{"compound": "orthorhombic HfO2 (hafnia)", "space_group": "Pca2_1, No. 29", "system": "defect pair of Ti incorporated on the Hf sublattice and Zr incorporated on the Hf sublattice, charge +1, spin 1/2, about C1 symmetry, nucleus: Hf with 7 O at 2.09 to 2.23 Å, 2.14 Å from the atom with the most spin", "method": "DD-PBE0 on HSE06 geometries", "remark": "hardly checked against measurements for such a metal; a lower, rearranged state exists; the electron may be partly the host's own; the isotropic part lacks core polarization", "¹⁷⁷Hf Fermi contact hyperfine interaction [MHz]": -16.8, "¹⁷⁷Hf dipolar HFC A_dip (A∥ = A_iso + 2A_dip) [MHz]": -0.53}